Simulation summary

Formula & Symmetry & System & Method & Remark & Result \\
\hline
aqueous-phase scission of the tantalum–oxygen bond in TaO(OH)2-OTaO(OH)2 (a molecular model for Ta2O5) by NH3 & - & 1 M etchant, 3 more waters treated explicitly, bond from the metal to the incoming group forms first & LC-ωPBE-D3(BJ)/SMD//B3LYP-D4 & this method missed its lab check; the change with temperature is unreliable; the metal has fewer neighbors than in many solids, so may react far more easily than its film; the metal may hold too few waters; ωB97M-V's barriers on metals are below measured ones; forms with a further bridge, which can be much lower, were left out & per-bond log10 TST rate (rate in s⁻¹) for 1 M etchant at T = 80 °C 2.5 \\
wurtzite AlN & #186 & vacancy-scandium pair (VAl–ScAl), charge -1, spin 1, about Cs symmetry, nucleus: N with 4 Al at 1.88 to 1.90 Å, 2.9 Å from the atom with the most spin, mean of 2 alike & hybrid DFT (HSE06) & - & ¹⁴N Fermi contact hyperfine constant 1.83 MHz; axial part b of the ¹⁴N hyperfine interaction (A∥ = a_iso + 2b) 1.03 MHz; quadrupolar coupling constant C_Q for nitrogen-14 -0.04 MHz; ∫(ρ↑ − ρ↓) dV over the atom's Voronoi cell 0.034 electrons; site-projected net spin of s character (PAW sphere) 0.002 electrons; p-projected spin magnetization within the atom's PAW sphere 0.025 electrons \\
zinc-blende GaAs & #216 & iridium on the gallium site (IrGa), charge +1, spin 1/2, about C3v symmetry, nucleus: As with 1 Ir at 2.40 Å and 3 Ga at 2.48 Å, 2.4 Å from the atom with the most spin & DD-PBE0 on HSE06 geometries & sensitive to the k-mesh; rough, as it's sensitive to the k-mesh & C_Q(⁷⁵As) -18.8 MHz \\
the reaction Mo(acac)3* → Mo(CH3C(O)CC(CH3)O)(acac)2* + H* on Mo(110) precovered with 14.3 Zn per nm² & - & 1.75 nm² cell, acac: acetylacetonate & harmonic transition-state theory on RPBE//rev-vdW-DF2 & may be too fast, as any rise to the separated fragments isn't counted; the reactant is unbound in this method, so this means little & base-10 logarithm of the forward reaction rate constant in s⁻¹ at 200 °C -19.8; base-10 logarithm of the forward reaction rate constant in s⁻¹ at 300 °C -14.4; base-10 logarithm of the forward reaction rate constant in s⁻¹ at 400 °C -10.6 \\
reaction Co(iPr-dad)2* → Co(CH3CH(CH3)NCHCNCH(CH3)CH3)(iPr-dad)* + H* on Si-terminated CoSi2(111) precovered with 4.0 CH3 per nm² & - & 1.49 nm² cell, iPr-dad: 1,4-diisopropyl-1,4-diazabutadiene & optB88-vdW//rev-vdW-DF2 & the same calculation in rev-vdW-DF2 missed its lab check on clean surfaces' barriers; the layer rearranges into a higher form than its reference, and a lower one may exist & E_TS − E_IS, with the adsorbed reactant as initial state 0.80 eV; E_TS(covered) − E_TS(clean), both relative to the gas phase 0.25 eV \\
Eu-doped polar orthorhombic ZrO2 (Pca2₁) with Eu on 6.25% of cation sites and charge-compensating vacancies on 1.56% of O sites & - & fully relaxed, single Zr30Eu2O63 SQS & DFT (LDA) & - & mean static dielectric constant at fixed strain 29.4; ε_11^S (static, a = long axis) 21.4; static dielectric tensor component ε_22 at constant strain 27.6; static dielectric constant along the polar c axis at fixed strain 39.3 \\
shorted capacitor of wurtzite Al0.67Sc0.33N (0001) on Pt(111) and under Zr-ended ZrN(111) & - & 8 cation planes thick, ordered alloy with zigzag chains of the rarer cation, fcc Pt and rock-salt ZrN strained to fit the film, abrupt single-domain model, polarized away from the top interface, planes counted from the interface that the polarization points away from & r2SCAN+rVV10 & not checked against measurements & mean QTAIM charge of the cations in cation plane 1 2.20 e; mean QTAIM charge of the cations in cation plane 2 2.23 e; mean QTAIM charge of the cations in cation plane 3 2.23 e; mean QTAIM charge of the cations in cation plane 4 2.23 e; mean QTAIM charge of the cations in cation plane 5 2.23 e; mean QTAIM charge of the cations in cation plane 6 2.23 e \\
La/V co-substituted HfO2 (monoclinic, P21/c) with cation fractions of 6.25% and 6.25%, respectively & - & fully relaxed, single Hf28La2V2O64 SQS & hybrid DFT (HSE06) & - & mean static dielectric constant at fixed strain 20.6; ε_min^S (static, smallest principal value) 15.5; intermediate principal clamped static permittivity ε^S 21.5; highest principal component of the static clamped-strain permittivity 24.8 \\
initially bare α-Al2O3(1-102), after replacing 1.6 O per nm² by S & - & reaction O(surface) + 1/2 S2(g) → S(surface) + 1/2 O2(g), A = 1.22 nm² per surface cell & RPBE//r2SCAN+rVV10 & not checked against measurements & mean energy change of the reaction on going from zero to this coverage 2.22 eV \\
amorphous Si3N4 substrate covered with NH2 at 4.3 per nm² and NH at 4.3 per nm² & - & etch step (*N)3Si(OH) + H2O(g) + H2O(g) → (*N)2Si(OH)2 + *NH + H2O(g) (H2O breaking the Si-N back bond, with a second H2O as the proton's relay), attack on the 1.78 Å bond of the Si with pre-reaction bonds to O (1.65 Å) and N (1.73, 1.78, 1.79 Å), in a cell of 1.16 nm² & r2SCAN+rVV10 & one patch of a glass that a learned potential made; one site of one small amorphous model; the surface is metastable, as it has a lower form & zero-point vibrational energy (ZPVE) correction to the barrier height from the adsorbed state -0.12 eV; zero-point correction to the barrier measured from the separated reactants 0.10 eV; E_coads(with ZPE) − E_coads(without ZPE) for both molecules before reaction 0.22 eV \\
chlorinated monoclinic HfO2(-111), with 9.2 Cl per nm² & - & reaction Hf(CF3COO)2* + Cl* + CF3COOH(g) → Hf(CF3COO)3* + HCl(g) at a top Hf atom (originally bonded to 4 O and 3 Cl), 1.31 nm² cell & ωB97M-V//r2SCAN+rVV10 & not checked against measurements; includes the strain of a crowded layer; may include a rearrangement of the surface & reaction energy of the ligand uptake step -0.68 eV \\
amorphous In-Ga-Zn oxide (In:Ga:Zn = 1:4:1) & - & O atom (bonded to 1 In and 2 Ga; 3.09 Å from the defect) at an O vacancy (charge +2; the missing O was bonded to 3 Ga; nearest metals Ga at 1.6 Å, Ga at 2.3 Å, Ga at 3.0 Å, Ga at 3.2 Å and Ga at 3.3 Å) & DFT (r2SCAN) & such values missed their lab check; a learned potential made the glass; includes a lasting rearrangement of the glass & nuclear quadrupole coupling constant C_Q of ¹⁷O 3.68 MHz; EFG tensor asymmetry 0.68 \\
encounter complex of RuCl4 and N2H4 en route to the oxidative-addition product Ru(NH2)2Cl4 in the gas phase & - & S = 0 & PBE0-D3(BJ)//ωB97X-D3(BJ) & not checked against measurements; a ground state's spin is unsure; spin-contaminated & ΔH(298 K) relative to separated reactants -126.4 kJ mol⁻¹ \\
wurtzite AlN with Ca on 8.33% of the cation sites and Zr on 8.33% of the cation sites & - & (0001) film at +2% biaxial strain, one quasi-random Al40Ca4Zr4N48 cell, uniform polarization reversal through the layered hexagonal structure & HSE06 on r2SCAN+rVV10 geometries & - & calculated band gap (at the transition state) 2.63 eV \\
Sc at the Σ17 (410) symmetric tilt grain boundary about [001] in fcc Cu & - & solute in place of Cu, solute density per area 1.26 nm⁻² & LAK + Landauer transport & the same calculation in r2SCAN missed its lab check on pure metals' clean boundaries; may not be converged & ΔRA relative to the clean boundary 0.075 fΩ m²; specific resistance 0.208 fΩ m²; mean electron reflectance 19.1 %; conductance per area from the Landauer formula 0.9164 ×10¹⁵ S/m² \\
OsAl & Pm-3m & Sb migration by the vacancy mechanism, on Al's site, paired with a vacancy of Al, rich limits set by the pure elements or spontaneous vacancies, ignoring other compounds & RPBE on r2SCAN geometries & the same calculation in r2SCAN missed its lab check; an upper bound; diffusion in real samples may be far faster & activation energy of diffusion with equilibrium vacancies, Os-rich 5.34 eV; activation energy of diffusion with equilibrium vacancies, Al-rich 6.07 eV \\
Si3H8 coadsorbed with a pre-existing C6H6 adlayer (1.7 per nm²) on Si-terminated C54-TiSi2(111) & - & lateral cell area: 1.82 nm² & RPBE//rev-vdW-DF2 & the same calculation in rev-vdW-DF2 missed its lab check on clean surfaces; a pose with a barely broken bond is lower; an adsorbed state may be short-lived; it may split as it lands & binding energy to the surface (negative if bound) 0.50 eV \\
transition state of the gas-phase protolysis SiI(CH3)2(N(CH3)2) + HI → SiI2(CH3)(N(CH3)2) + CH4 & - & on the singlet surface & ωB97X-D3(BJ) & - & d(H–C) of the forming bond 1.20 Å; Mayer bond order of the developing hydrogen–carbon bond 0.59 \\
gaseous La(NMe2)3 & - & name: tris(dimethylamido)lanthanum & ωB97M-V without VV10//ωB97X-D3(BJ) & not checked against measurements & rotationally averaged electronic polarisability in the static limit 23.8 Å^3 \\
4H-SiC & - & magnesium on the silicon site (MgSi), 4H polytype, charge +1, C3v symmetry, local vibrational mode: the highest of 3, mostly of atoms other than the defect's Mg, 2-fold degenerate, in a phonon gap & HSE06 at r2SCAN's lattice & its lab check passed, but had no case like this & harm. freq. 662 cm^-1 \\
In-Zn-O in the amorphous phase (In:Zn at. ratio 1:3) & - & Zn atom (neighbours O at 1.83, 1.85 and 1.88 Å; nearest metal Zn at 2.79 Å; 2.27 Å from the defect) at an O vacancy (charge +2; the missing O was bonded to 2 In and 2 Zn; nearest metals Zn at 2.3 Å, Zn at 2.4 Å, In at 2.5 Å, In at 2.6 Å and Zn at 2.9 Å) & LAK ΔSCF on r2SCAN geometries & not checked against measurements; a learned potential made the glass; without the cell's charged background, about 0.2 eV higher per unit of positive charge & ΔBE(Zn 2p) relative to the Zn mean in the defect-free film 0.76 eV \\
a-InGaZnO (In:Ga:Zn = 10:1:1) & - & O atom (bonded to 3 In and 1 Zn at 2.00 to 2.28 Å), no defects, quench #7 & LAK on r2SCAN geometries & such values missed their lab check; a learned potential made the glass & nuclear quadrupole coupling constant C_Q of ¹⁷O 2.32 MHz \\
dangling bond of Ge3≡Ge• type near the Ge(001)/GeO2 interface & - & 1.5 Å into the Ge from interface 2, total charge 0, reaction: Ge-H + HF → Ge-F + H2 & r2SCAN+rVV10 + transition-state theory with a kT/h prefactor & one path at one site in one model; not checked against measurements & common logarithm of the zero-point-corrected back-reaction rate in s⁻¹ at 125 °C -7.4; common logarithm of the zero-point-corrected back-reaction rate in s⁻¹ at 400 °C 1.1 \\
cubic Co & #225 & freestanding 1.84 nm (110) film, number of atomic layers N = 15 & r2SCAN on rescaled PBEsol geometries & not checked against measurements & excess energy with respect to bulk at 0 K 0.197 eV/atom; excess energy normalized by the nominal surface area at 0 K 2.71 J/m2 \\
amorphous In-Ga-Zn oxide (In:Ga:Zn = 2:1:3) & - & Zn atom (neighbours O at 1.94, 1.98 and 2.01 Å; H at 1.67 Å; nearest metal Zn at 2.79 Å; 1.67 Å from the defect) at an O vacancy holding one H (charge +1; as H on metal; the missing O was bonded to 1 In and 2 Zn; nearest metals Zn at 1.8 Å, In at 2.0 Å, Zn at 2.6 Å, Zn at 3.4 Å and Zn at 3.4 Å) & DFT (r2SCAN) & such values missed their lab check; a learned potential made the glass & C_Q(⁶⁷Zn) 24.6 MHz; EFG tensor asymmetry 0.16 \\
bare zinc-blende ZnS(110) & - & etch step SOCl2(g) → Cl (on 1 Zn) + SOCl (on 1 S) (SOCl2 breaking its S-Cl bond), 1.22 nm² cell & rev-vdW-DF2//r2SCAN+rVV10 & not checked against measurements & adsorption energy of the reactant in the initial state, negative when bound -0.60 eV; reaction energy relative to the separated reactants -0.42 eV \\
short-circuited TiC(111)/wz-ZnO(0001)/TiC(111) heterostructure with each electrode terminated by its C plane & - & single-domain film of 8 cation layers, sharp interfaces, rocksalt TiC electrodes strained to the film lattice & r2SCAN+rVV10 & not checked against measurements; the electrode is strained by up to 5.7%; an electrode reconstructed; a band edge is near the Fermi level in r2SCAN+rVV10, so carriers may spill into the film & normalized out-of-plane polarization P/P_bulk in the middle of the film 103 % \\
wurtzite Zn0.67Mg0.33O(0001) capacitor with short-circuited Au(111) electrodes & - & N = 8 cation planes, zigzag-chain ordering of the minority cation, face-centred cubic Au strained to the film, sharp interfaces, monodomain, P-tail interface & r2SCAN+rVV10 & not checked against measurements; an electrode reconstructed & number of contacts from film Mg to electrode Au, normalized by interface area 7.3 per nm²; minimum d(Mg–Au) across the interface (film Mg, electrode Au) 3.22 Å; mean contact distance d(Mg_film–Au_electrode) 3.23 Å \\
wurtzite GaN & P63mc & interstitial Ta, charge +3 & PBEsol (partly with r2SCAN force constants) + T-matrix & not checked against measurements; the defect's scattering is probably a little low; a charged defect's resonance can depend on the cell's size; rough, as a distortion around the defect is nearly unstable & lowest resonance frequency in phonon scattering from the phase shifts, including broad resonances 1.0 THz \\
the aqueous cleavage of the Si-N bond of Si(NH2)(OH)2-NHSiH3 (a cluster model of silicon nitride) by H2PO4⁻ & - & 3 further explicit waters, etchant at 1 mol/L, associative path & r2SCAN-D4/SMD//B3LYP-D4 & this method missed its lab check & G_rel of the product complex (25 °C, reference: infinitely separated reactants) -34.2 kJ mol⁻¹ \\
wurtzite Al0.67Sc0.33N(0001) capacitor with short-circuited Nb(111) electrodes & - & monodomain layer 8 cation planes thick, lower-fraction cation ordered into zigzag chains, abrupt junctions, bcc Nb strained to be commensurate with the layer & PBEsol on r2SCAN+rVV10 geometries & not checked against measurements; the electrode is strained by up to 5.3% & through-thickness electric field in the film (positive along P, negative against it) -1.3 MV/cm \\
amorphous In-Ga-Zn oxide (In:Ga:Zn = 2:3:1) & - & Ga atom (bonded to 4 O; 3.50 Å from the defect) at an O vacancy (charge 0; the missing O was bonded to 2 In, 1 Ga and 1 Zn; nearest metals In at 1.9 Å, Ga at 2.2 Å, Zn at 2.4 Å, In at 2.8 Å and Ga at 3.5 Å) & LAK on r2SCAN geometries & such values missed their lab check; a learned potential made the glass & quadrupole interaction constant C_Q of the ⁷¹Ga nucleus 13.9 MHz \\